Ti5Si3 (pentatitanium trisilicide) (space group P63/mcm), H_i diffusion, ∥ [001] (fastest axis), w/o tunneling by PBEsol + harmonic transition-state theory on rescaled r²SCAN geometries and vibrations (remark: not checked against measurements) → log10 of the diffusivity in m²/s (100 °C) -12.4, log10 of the diffusivity in m²/s (400 °C) -9.6, log10 of the diffusivity in m²/s (800 °C) -8.4, activation energy of diffusion (Arrhenius slope at 400 °C) 0.44 eV, log10 of the diffusion prefactor D0 in m²/s (400 °C) -6.3